Relaxed structures from a DFT study of interstitial O near the interface of amorphous Al2O3 on amorphous In3GaZn2O8

They can include metastable forms and reference structures, such as a clean host or a free molecule. Learned potentials proposed many of the starting structures, and made any amorphous part.

A periodic cell (Al104Ga20In60O317Zn40, charge +1, net moment 1 μB), relaxed in HSE06:
541
Lattice="11 11 0 -11 11 0 0 0 26.1985" pbc="T T T"
O 7.546 9.461 0.237
O 0.332 10.042 0.211
O 0.332 21.06 0.2
O -3.466 9.463 0.252
In -2.761 3.529 0.382
In -2.754 14.522 0.395
In 2.578 3.759 0.647
O -5.488 7.169 0.577
O 5.541 7.17 0.608
In 2.576 14.738 0.657
Zn -4.07 11.229 0.804
Zn 6.955 11.222 0.818
Zn -7.404 11.347 0.768
Zn 3.618 11.325 0.789
O -1.765 5.178 1.004
Ga -5.272 5.291 1.03
O -1.754 16.168 1.02
Ga -5.26 16.287 1.044
In 3.478 7.463 1.101
O 1.326 7.698 1.145
In -1.614 9.102 1.072
O -5.016 14.201 1.141
O 5.994 14.196 1.131
In 3.462 18.467 1.099
O 1.318 18.715 1.138
In -1.609 20.096 1.068
O 3.867 5.224 1.411
In 0.096 6.008 1.413
O 3.858 16.219 1.408
In 0.101 17.017 1.417
Zn 0.056 2.427 1.606
Zn 0.056 13.417 1.624
O -1.815 2.266 1.692
O -7.734 9.679 1.741
O -1.816 13.262 1.708
O 3.271 9.66 1.757
Zn -9.67 9.72 1.946
O -7.708 13.049 1.908
O 3.297 13.031 1.919
Zn 1.334 9.71 1.957
O 1.043 3.986 2.272
O 1.053 14.97 2.283
O -1.539 7.499 2.389
O -5.149 11.144 2.424
O 5.851 11.132 2.424
O -1.537 18.493 2.388
O 8.842 10.519 2.547
O -2.146 10.513 2.563
O -10.137 11.801 2.558
O 0.86 11.792 2.57
O -4.48 5.678 2.727
Zn -2.545 5.752 2.695
O -4.471 16.666 2.748
Zn -2.536 16.738 2.712
In -5.658 13.141 2.776
In 5.353 13.129 2.758
O -7.068 7.267 3.153
O 3.919 7.259 3.16
Zn 4.112 5.184 3.414
Zn 4.107 16.167 3.406
Zn -2.139 2.739 3.513
Ga -0.682 11.092 3.501
Ga 10.309 11.106 3.475
Ga 2.338 12.542 3.474
Ga -8.664 12.553 3.465
Zn -2.126 13.73 3.533
O 0.56 6.506 3.609
O 0.245 9.446 3.634
In 4.244 9.438 3.599
In -6.746 9.466 3.57
O 0.572 17.514 3.607
O 0.229 20.456 3.615
O -3.845 12.987 3.936
O 7.159 12.976 3.935
O -1.571 4.52 3.998
O -1.56 15.512 4.02
Ga -0.802 7.744 4.094
In -3.751 10.723 4.13
In 7.238 10.712 4.139
Ga -0.803 18.745 4.096
O 6.125 8.94 4.196
O -4.873 8.957 4.186
O -6.284 14.521 4.188
O 4.712 14.5 4.161
In 0.633 4.442 4.316
Zn 2.303 7.104 4.287
O 3.494 11.336 4.292
O -7.467 11.377 4.27
In 0.641 15.446 4.311
Zn 2.322 18.108 4.288
In -4.614 6.925 4.542
O -0.956 1.513 4.576
In 6.415 6.91 4.567
O -0.965 12.495 4.604
O 2.647 5.274 4.83
O 2.662 16.272 4.826
O 1.768 2.591 4.879
O 1.758 13.579 4.886
O -2.487 7.157 4.961
O -2.472 18.162 4.976
O -8.081 8.728 5.2
O 2.92 8.69 5.236
Zn 1.168 9.494 5.396
Zn 1.159 20.51 5.368
O -2.181 10.197 5.549
O -4.19 5.03 5.645
O 8.811 10.213 5.558
In -4.684 13.91 5.606
In 6.278 13.906 5.584
O -4.147 16.017 5.669
O -0.189 8.116 5.882
O -0.185 19.129 5.877
In -2.078 5.039 6.009
Zn -6.674 11.538 6.026
O -4.648 11.526 5.977
Zn 4.297 11.521 6.041
O 6.315 11.519 5.967
In -2.044 16.01 6.046
In 3.137 3.887 6.189
O -5.862 6.992 6.246
In 3.084 14.879 6.21
O 0.066 4.879 6.288
O 5.157 6.948 6.26
O 0.108 15.881 6.29
In 9.133 12.104 6.423
Zn 1.156 1.611 6.513
In -1.877 12.073 6.459
Zn 1.142 12.579 6.514
O -6.471 13.412 6.614
O 4.496 13.406 6.606
O -2.903 3.004 6.693
O -2.888 13.979 6.746
In -2.161 8.44 6.769
O -9.834 10.685 6.848
In -2.143 19.44 6.794
O 1.182 10.652 6.89
Zn 0.346 6.601 7.056
In -7.141 8.312 7.093
In 3.873 8.251 7.12
Zn 0.352 17.612 7.058
Zn -5.2 5.503 7.263
Zn -5.132 16.495 7.309
O -0.417 2.034 7.484
O -0.417 13.007 7.495
O -1.697 6.481 7.594
O -6.696 10.335 7.589
O 4.303 10.281 7.589
O -1.668 17.456 7.612
O 2.124 2.858 7.737
O 2.097 13.82 7.745
O 1.753 18.823 7.842
O 1.756 7.767 7.89
O -3.845 8.789 7.92
O 7.168 8.782 7.936
In -4.58 10.803 7.988
In 6.403 10.78 7.971
O 4.13 15.723 8.045
O 4.169 4.73 8.072
Ga 0.896 20.521 8.212
Ga 0.938 9.486 8.256
O 8.293 11.651 8.312
O -2.653 11.57 8.368
In 3.963 13.533 8.699
In -6.984 13.568 8.693
O -0.818 9.204 8.839
In -3.217 13.805 8.845
In 7.708 13.847 8.764
O -0.852 20.246 8.794
O -4.219 4.858 8.87
O -5.042 12.748 8.937
O 5.915 12.745 8.922
O -4.166 15.854 8.911
In 0.377 3.079 9.04
In 0.354 14.018 9.082
Zn -2.445 5.7 9.182
O 4.381 8.009 9.211
O -6.66 8.071 9.182
Zn -2.345 16.633 9.231
O -1.576 3.963 9.611
O -1.553 14.869 9.69
Zn 2.232 7.514 9.844
In -4.493 8.176 9.787
In 6.563 8.162 9.832
O -9.196 9.709 9.825
Zn 2.211 18.601 9.787
O 1.835 9.634 9.877
In -7.059 10.128 9.857
In 3.972 10.074 9.86
O 3.3 12.019 9.941
In 4.78 5.256 10.024
In 9.261 11.236 10.043
O -7.716 12.095 9.961
In 4.728 16.244 9.987
In -1.688 11.079 10.12
O -4.956 10.19 10.169
O 6.079 10.18 10.164
O -0.109 1.407 10.294
O -0.097 12.323 10.335
O 1.808 14.842 10.327
O 1.763 3.825 10.398
O -2.552 7.265 10.385
Ga -0.88 8.086 10.366
O -2.528 18.248 10.38
Ga -0.939 19.211 10.396
Zn -9.475 11.524 10.623
O 0.434 18.034 10.575
O 0.465 6.904 10.653
Zn 1.571 11.486 10.661
O -6.411 14.306 10.715
O 4.549 14.305 10.725
O -3.009 12.662 10.849
O 7.958 12.847 10.807
Zn -5.031 12.633 10.924
Zn 5.919 12.685 10.905
O -5.057 6.541 11.041
O 3.139 17.376 10.984
O 3.178 6.345 11.084
O 5.982 6.529 11.115
O 9.606 9.74 11.449
O -1.161 9.544 11.541
In -1.897 3.3 11.645
Ga -8.035 13.866 11.551
Ga 2.916 13.958 11.604
In 1.324 16.415 11.706
In 1.37 5.341 11.863
In -1.765 13.929 11.855
O -7.292 9.51 12.029
O 3.783 9.546 12.05
Zn -3.188 17.378 12.09
Zn -3.26 6.598 12.157
In -6.538 7.477 12.236
In 4.505 7.494 12.314
O -8.864 12.38 12.288
O 2.125 12.442 12.299
O -0.06 14.851 12.355
O -0.183 3.805 12.495
O -3.09 4.715 12.621
O -3.034 15.506 12.566
O -4.762 8.477 12.743
O -5.622 12.189 12.685
O 5.454 12.193 12.683
O 6.304 8.488 12.764
Zn -5.506 10.289 12.815
Zn 5.611 10.296 12.795
O 2.829 4.133 12.889
O 2.83 15.297 12.87
Ga -0.825 21.1 13.194
Ga -1.062 9.011 13.318
O -0.967 12.383 13.318
O 0.385 19.705 13.33
O -0.793 0.948 13.372
O -2.196 18.413 13.437
O -2.28 7.623 13.53
Ga 0.844 12.521 13.576
O 0.499 16.964 13.614
Ga 0.998 1.46 13.665
In -8.588 9.288 13.678
In 2.497 9.484 13.683
O 0.645 8.442 13.771
O 0.763 5.701 13.933
O 3.414 7.53 14.015
Al -0.026 15.328 14.031
Al -0.512 18.312 13.958
O 3.488 18.485 14.008
Al -0.082 4.209 14.186
Ga -5.109 13.037 14.201
Ga 5.999 13.011 14.197
O -5.317 14.882 14.197
Al -3.465 15.202 14.249
Al -3.448 4.254 14.294
Zn 3.881 4.521 14.349
O 5.716 14.854 14.272
O 7.823 13.431 14.376
Zn 3.872 15.436 14.394
O -3.304 13.409 14.465
In -3.853 8.512 14.618
In 7.301 8.501 14.579
O -9.57 10.907 14.57
O 1.419 11.056 14.583
O -4.648 10.433 14.69
O 6.437 10.43 14.675
O 0.961 14.016 14.7
O 0.869 2.861 14.805
Al 0.742 7.098 14.929
O -1.574 9.934 14.86
O 9.341 9.94 14.859
O -1.521 15.521 14.937
O -1.587 4.513 15.056
In -1.904 12.051 15.189
In 9.154 12.114 15.32
O -3.739 5.704 15.393
O -3.705 16.634 15.382
O -7.818 9.415 15.704
O 3.057 9.382 15.744
O -0.951 18.291 15.711
Al -7.25 7.686 15.834
O 4.068 5.75 15.915
O -0.779 7.254 15.874
Al 3.66 7.623 15.855
O 5.656 7.657 15.945
O 5.345 12.53 15.914
O -5.759 12.562 15.925
O 1.799 18.366 15.897
Al -2.046 6 15.986
O -5.365 7.657 15.97
O 3.963 16.802 16.006
Al -2.015 16.877 15.969
O 1.349 17.175 16.109
O 1.93 6.842 16.169
O 3.141 14.419 16.206
O 2.997 3.514 16.315
Al -1.216 8.955 16.331
Al -9.108 10.495 16.283
Al 1.829 10.541 16.297
Al -4.874 11.046 16.305
Al 6.197 11.004 16.293
Al -1.227 19.964 16.319
Al -5.259 5.841 16.434
Al 5.79 5.838 16.402
Al 1.124 13.56 16.403
Al 1.237 2.644 16.588
O -2.901 8.423 16.637
O -0.654 13.039 16.609
Al 2.389 5.186 16.708
O 8.071 8.558 16.664
O -0.617 2.07 16.752
O -3.192 11.378 16.802
O 7.84 11.424 16.83
Al 2.497 15.941 16.818
O -8.938 12.123 16.883
O 0.302 20.718 16.928
O 0.629 4.331 17.043
O 0.298 9.727 16.954
O 1.986 12.163 16.96
Al 4.63 13.787 16.952
Al -6.464 13.853 16.971
O 0.735 15.1 17.215
O -5.258 15.157 17.235
O 5.739 15.169 17.232
Al -1.214 3.611 17.426
O -5.498 9.809 17.409
O 5.492 9.835 17.401
Al -4.436 8.261 17.519
Al 6.534 8.264 17.487
Al -1.214 14.475 17.498
O -2.06 16.077 17.53
O -2.116 5.18 17.557
O -7.21 7.731 17.856
O 3.838 7.752 17.859
O -2.957 13.841 17.877
O 8.042 13.899 17.852
O -4.401 6.398 17.994
O -4.332 17.38 17.957
Al -3.736 4.47 18.133
Al -3.724 15.426 18.121
O -8.403 10.232 18.202
O 2.585 10.276 18.235
Al -6.912 9.375 18.36
Al 4.079 9.405 18.35
Al -3.093 12.182 18.372
Al 7.912 12.245 18.385
O 2.534 5.314 18.456
O -6.797 13.01 18.463
O 4.227 13.004 18.456
O 2.578 16.263 18.525
Al 0.829 9.624 18.7
Al -8.463 12.114 18.721
Al 0.836 20.608 18.669
O 1.424 2.583 18.761
Al 2.553 12.145 18.77
Al 2.705 6.97 18.962
Al 2.716 17.934 19.009
Al 1.096 4.387 19.098
O 1.464 13.524 19.077
O 1.316 18.963 19.117
O -0.795 3.505 19.206
O 1.326 8.006 19.179
O 6.796 8.525 19.249
O -4.547 11.583 19.18
O 6.473 11.604 19.186
Al 1.11 15.31 19.155
O -4.184 8.536 19.268
O -0.861 9.08 19.273
O -0.815 14.435 19.265
O -0.833 20.087 19.283
O -1.669 11.861 19.382
O 9.334 11.886 19.376
O 0.034 16.716 19.443
Al -0.114 1.853 19.525
O 0.024 5.765 19.456
O -10.197 11.216 19.535
Al -3.803 6.808 19.727
O 0.753 11.162 19.654
Al -0.11 12.819 19.671
Al -3.788 17.801 19.691
O -3.515 4.758 19.887
Al -0.347 7.443 19.925
O -3.497 15.741 19.874
Al -0.333 18.414 19.902
Al -1.578 5.054 19.975
Al -5.935 12.538 19.983
Al 5.08 12.536 19.988
Al -1.569 16.025 19.984
O -2.072 17.8 20.021
O -2.091 6.817 20.059
O -6.483 9.354 20.145
O 4.517 9.365 20.142
Al -4.634 9.994 20.311
Al 6.366 9.985 20.295
Al -1.513 10.337 20.287
Al 9.473 10.348 20.262
O -7.661 11.872 20.405
O 3.377 11.871 20.419
O 3.429 6.782 20.551
O 3.411 17.789 20.607
O 1.829 4.318 20.896
O -5.095 6.395 20.892
O 5.927 6.393 20.869
O -5.099 13.84 20.971
O 5.901 13.842 20.98
O 1.793 15.353 20.988
O -3.036 10.217 21.076
O 7.965 10.199 21.058
O 0.452 1.912 21.252
Al -6.182 7.776 21.336
Al 4.82 7.769 21.298
Al -4.876 15.643 21.328
Al 6.112 15.64 21.342
O -5.448 11.373 21.398
O 5.574 11.367 21.403
O 0.383 12.865 21.409
O -8.951 9.821 21.528
Al -7.228 10.469 21.495
Al 3.791 10.477 21.502
Al -10.052 11.2 21.457
Al 0.924 11.154 21.542
O -1.179 4.643 21.645
Al 2.932 5.503 21.646
O 0.14 7.428 21.634
O 2.076 9.821 21.592
O 0.167 18.409 21.609
O 10.402 10.422 21.731
O -1.165 15.636 21.658
Al 2.925 16.512 21.719
O -0.615 10.361 21.785
O -4.841 8.806 21.968
O 6.154 8.797 21.961
Al 1.356 3.108 22.089
Al 1.345 14.091 22.135
O 4.349 4.582 22.21
O 4.337 15.559 22.239
Al -4.506 12.691 22.31
Al 6.498 12.684 22.314
Al 1.684 8.147 22.41
Al 1.68 19.168 22.401
Al 0.09 5.761 22.536
Al 0.114 16.753 22.547
O -7.394 8.331 22.588
O 3.615 8.259 22.585
Al -3.461 9.591 22.667
Al 7.537 9.584 22.652
O -2.85 13.3 22.704
O 8.151 13.299 22.697
O -3.84 4.858 22.839
O 1.87 6.297 22.807
O -3.834 15.857 22.835
O 1.88 17.339 22.869
Al -2.2 4.106 22.989
O -8.257 13.431 23.009
O 2.731 13.383 23.033
Al -2.196 15.101 22.994
O 0.615 4.049 23.332
O -7.045 10.933 23.293
O 3.97 10.908 23.308
O -9.999 11.43 23.416
O 0.636 15.063 23.374
Al -0.575 21.007 23.425
O -2.065 8.893 23.503
Al -0.587 9.97 23.482
O 0.999 11.362 23.49
Al -6.873 14.407 23.518
Al 4.117 14.365 23.527
O -2.042 19.905 23.46
O -3.989 11.097 23.568
O 7.022 11.084 23.568
O -5.437 13.385 23.691
O 5.563 13.363 23.695
O -1.213 5.883 23.774
O -1.203 16.898 23.767
O 0.707 8.768 23.876
Al 2.633 11.827 23.91
Al -8.373 11.875 23.876
O 0.714 19.819 23.856
O -6.02 6.479 24.017
O 4.979 6.431 24.088
Al -4.494 5.773 24.228
Al -6.893 7.934 24.216
Al 4.118 7.899 24.218
Al -4.474 16.763 24.237
Al -5.613 10.822 24.341
Al -2.478 12.502 24.268
Al 8.527 12.507 24.262
Al -1.792 7.367 24.435
Al 5.405 10.801 24.351
Al -1.782 18.387 24.411
O -1.677 3.358 24.604
O -1.198 11.313 24.589
O 9.817 11.324 24.557
O -1.672 14.359 24.612
O -3.489 7.111 24.849
O -5.645 9.118 24.808
O 5.361 9.095 24.807
O -3.476 18.119 24.832
Al 0.056 3.83 24.965
Al 0.056 14.828 24.992
O -7.007 14.39 25.299
O 3.99 14.369 25.306
O 2.785 19.06 25.349
Al 0.512 0.594 25.353
O 2.793 8.041 25.352
Al 0.514 11.583 25.377
O -8.674 11.608 25.547
O -4.445 4.628 25.573
Al 0.989 8.384 25.634
O 2.334 11.601 25.585
O 7.444 12.787 25.649
Al -5.333 13.583 25.594
Al 5.668 13.565 25.595
O -4.418 15.62 25.585
Al 0.984 19.409 25.619
O -3.562 12.791 25.654
O 0.434 2.312 25.848
O -0.776 7.763 25.809
Al -4.494 8.218 25.813
Al 6.517 8.208 25.816
O 5.179 11.748 25.837
O -5.833 11.766 25.829
O -0.77 18.779 25.789
O 0.436 13.305 25.865
O 1.005 4.923 25.972
O 1.008 15.92 25.996
